At the optB88-vdW//r2SCAN+rVV10 level, the reaction [C4H7O2]* + Ru(tmm)(CO)3 → [C4H7O2]Ru(tmm)(CO)2* + CO (Ru(tmm)(CO)3 = tricarbonyl(trimethylenemethane)ruthenium) at a full inhibitor layer of butanoic acid (bound by nPrCOOH → C4H7O2* + ½ H2; 5.6 per nm²), less one molecule per cell, on pristine TiN(100) (surface cell area 1.78 nm²) (remark: not checked against measurements; from a constrained structure, not a true saddle) shows a transition-state energy relative to the separated reactants of 4.05 eV.
According to r2SCAN+rVV10, the reaction Ru(EtCp)2 → Ru(EtCp)* + EtCp* (Ru(EtCp)2 = bis(ethylcyclopentadienyl)ruthenium) at a full inhibitor layer of p-toluidine (bound by toluidine → C7H8N* + ½ H2; 4.0 per nm²) on clean (111) surface of copper (surface cell area 1.48 nm²) (remark: not checked against measurements; a surface atom is drawn up, over an unknown barrier; from a constrained structure, not a true saddle; the inhibitors move aside, over an unknown barrier) has a transition-state energy relative to the separated reactants of 3.76 eV and an activation barrier relative to the adsorbed state of 4.39 eV.
According to rev-vdW-DF2//r2SCAN+rVV10, the reaction O-H* + ZrCp(NMe2)3 → O-Zr(C5H5)(NMe2)2* + HNMe2 (ZrCp(NMe2)3 = (cyclopentadienyl)tris(dimethylamido)zirconium) at a full inhibitor layer of aniline (bound by aniline + OH* → C6H6N* + H2O; 4.2 per nm²) on a-HfO₂ slab with 6.7 surface OH per nm² (surface cell area 1.19 nm²) (remark: not checked against measurements; a surface atom is drawn up, over an unknown barrier; from a constrained structure, not a true saddle; one patch of a glass that a learned potential made) has a transition-state energy relative to the separated reactants of 1.36 eV and an activation barrier relative to the adsorbed state of 2.01 eV.
At the r2SCAN+rVV10 level, the reaction O-H* + SiH2I2 → O-SiH2I* + HI at a full inhibitor layer of (dimethylamino)trimethylsilane (bound by SiMe3(NMe2) + H* → SiC3H9* + C2H7N; 2.8 per nm²), less one molecule per cell, on amorphous SiO2 with 4.1 OH per nm² (1.45 nm² cell) (remark: not checked against measurements; from a constrained structure, not a true saddle; one patch of a glass that a learned potential made; the slab has a lower form) shows a transition-state energy relative to the separated reactants of 0.40 eV, an activation barrier relative to the adsorbed state of 0.92 eV and a change in transition-state energy due to the inhibitor (inhibited − uninhibited, most favorable site on each) of 0.23 eV.
According to optB88-vdW//r2SCAN+rVV10, the reaction Hf(NMe2)4 → Hf(NMe2)3* + NMe2* (Hf(NMe2)4 = tetrakis(dimethylamido)hafnium) at a full inhibitor layer of 1-hexene (bound by BuCHCH2 → C6H11* + ½ H2; 3.4 per nm²) on clean (110) surface of tungsten (surface cell area 1.48 nm²) (remark: not checked against measurements; from a constrained structure, not a true saddle) has a transition-state energy relative to the separated reactants of 2.74 eV, an activation barrier relative to the adsorbed state of 3.88 eV and a change in transition-state energy due to the inhibitor (inhibited − uninhibited, most favorable site on each) of 5.70 eV.
According to rev-vdW-DF2//r2SCAN+rVV10, the reaction Hf(NMe2)4 → C8H23HfN4* + H* (by C-H scission; Hf(NMe2)4 = tetrakis(dimethylamido)hafnium) at a full inhibitor layer of 1,3-diisopropylimidazol-2-ylidene (bound by IiPr → C9H15N2* + ½ H2; 1.9 per nm²) on clean (0001) surface of ruthenium (surface cell area 1.57 nm²) (remark: not checked against measurements) has a transition-state energy relative to the separated reactants of 0.80 eV, an activation barrier relative to the adsorbed state of 1.43 eV and a change in transition-state energy due to the inhibitor (inhibited − uninhibited, most favorable site on each) of 3.63 eV.